1. Cl5 Cs2 Mo1 O1 (#107): DFT-PBEsol hole conductivity effective mass (directional harmonic mean) 2.585 m0, Voigt–Reuss–Hill shear modulus 5.94 GPa, VRH-averaged elastic modulus E 15.12 GPa, second-order elastic constant C11 18.12 GPa, second-order elastic constant C12 5.57 GPa, second-order elastic constant C13 8.51 GPa
2. Ag6Al (R-3), (11-20) surface, 11.3 Å film: MS0 (remark: doubtful: it includes the strain energy of another functional's geometry) surface formation energy 1.1 J m-2